Q: What does rVV10 give for a sheet of Mo2SSe2Te (space group Cm) (3 layers) (remark: doubtful)?
A: The conduction band minimum below the vacuum level is 3.83 eV.

Task: estimate the LDA result for Cu3 Hg4 Pt1 (space group No. 47).
Answer: D(E) averaged from about 0.4 eV below to about 0.4 eV above E_F 0.304 states/eV per atom